Calculated properties

monoclinic Co$_3$Ni (space group No. 11) was studied in r²SCAN, where its shear modulus equals 108 GPa, its Young's modulus equals 280 GPa, its Poisson ratio equals 0.30, its density equals 9.23 g/cm³, its hydrostatic bulk modulus equals 228 GPa and its universal anisotropy index equals 0.16. Within r²SCAN, tetragonal CaRhSn (space group No. 129) is found to have a states at Fermi level with spin-orbit coupling of 0.59 per eV per atom.